Crystal	Case	Functional	Remark	Reaction energy (electronic) [eV]	ΔG_rxn (200 °C, each gas at 1 bar) [eV]	ΔG_rxn (300 °C, each gas at 1 bar) [eV]	ΔG_rxn (400 °C, each gas at 1 bar) [eV]
reaction MoHCp(CO)3(g) + 1/4 CH3CH(CH3)OH(g) → Mo(s) + 1/4 CH3C(CH3)O(g) + 13/8 CH2CHCCH(g) + 3/2 CO2(g)	-	RPBE//rev-vdW-DF2	this method missed its lab check, putting depositions too far uphill	2.56	0.84	0.49	0.14
reaction Ru(C6H6)(chd)(g) + 1/3 O3(g) → Ru(s) + 2 C6H6(g) + H2O(g)	chd: 1,3-cyclohexadiene	r²SCAN+rVV10//rev-vdW-DF2	this method missed its lab check, putting depositions too far uphill	-3.97	-5.18	-5.42	-5.67
the reaction Rh(C2H4)2(acac)(g) + 9/2 CH3CH(CH3)OH(g) → Rh(s) + Hacac(g) + 9/2 CH3C(CH3)O(g) + 4 CH4(g)	Hacac: acetylacetone (enol), acac: acetylacetonate	rev-vdW-DF2	this method missed its lab check, putting depositions too far uphill	-1.49	-5.12	-5.76	-6.41